Formula & Space group & Method & r²SCAN energy gap without spin-orbit interaction [eV] \\
\hline
Ga2GeO4F2 & Pnma & r2SCAN & 3.83 \\
RbK3O(NO2)2 & Immm & r2SCAN & 0.09 \\